* rhombohedral SiGe3 in R-3m, No. 166: MACE-MPA-0 (machine-learned potential) formation energy from the elements 0.01 eV atom⁻¹